First-principles data

Q: What does r2SCAN give for a neutral Ga vacancy (next to 1 In and 3 Te) in a sheet of In3Ga3STe5 (60-atom cell, from the pure elements)?
A: The defect formation enthalpy ΔHf is 2.40 eV.

Q: What does PBEsol give for a neutral Pd-on-Cu antisite (site 1 of 2) in Pd3Cu3Sn2 in Pmm2 (32-atom cell, from the pure elements)?
A: The defect formation enthalpy ΔHf is -0.65 eV.

Task: estimate the HSE06 result for a neutral vacancy on the indium sublattice (site 1 of 2) in ScIn3Al4N8 in C2, #5 (32-atom cell, from the pure elements) (remark: doubtful: the cell, or its vacuum, may be too small for this result).
Answer: defect formation enthalpy ΔHf 5.30 eV

Task: estimate the r2SCAN result for a neutral vacancy on the indium sublattice (site 3 of 5) in Ba2In7Al in P-4m2, #115 (30-atom cell, from the pure elements).
Answer: defect formation enthalpy ΔHf 0.70 eV

Task: estimate the r2SCAN result for the neutral oxygen self-interstitial in NbTi3O8 in C2/m, #12 (36-atom cell, from the pure elements).
Answer: defect formation enthalpy ΔHf -1.08 eV

Q: What does r2SCAN give for a neutral vacancy on the barium sublattice in Ba2SrPd4Sn3 in P-4m2, #115 (30-atom cell, from the pure elements) (remark: doubtful: it includes the strain energy of another functional's geometry)?
A: The defect formation enthalpy ΔHf is 2.73 eV.

Task: estimate the SevenNet-l3i5+D3(BJ) (machine-learned potential) result for a neutral vacancy on the selenium sublattice (site 2 of 5) in Cd8Se7Te in Pm, #6 (32-atom cell, from the pure elements).
Answer: defect formation enthalpy ΔHf 2.73 eV

Q: What does SevenNet-0 (machine-learned potential) give for a neutral vacancy on the ruthenium sublattice in RuIr5 in Cmmm, #65 (36-atom cell, Ru-rich)?
A: The defect formation enthalpy ΔHf is 1.47 eV.